Computed values

crystal  symmetry  theory  result
HfCo2Au  P4/mmm  r2SCAN meta-GGA  resistivity times mean free path along worst axis 31.8 ×10⁻¹⁶ Ω m²; spin polarisation of current -26 %
Zr5Ag  P4/mmm  r2SCAN meta-GGA  resistivity times mean free path along worst axis 26.8 ×10⁻¹⁶ Ω m²
Ca2Mn7P4  Pmn21  r2SCAN meta-GGA  resistivity times mean free path along worst axis 66.8 ×10⁻¹⁶ Ω m²
PdCrSe4  C2/m  r²SCAN+rVV10  resistivity times mean free path along worst axis 39.2 ×10⁻¹⁶ Ω m²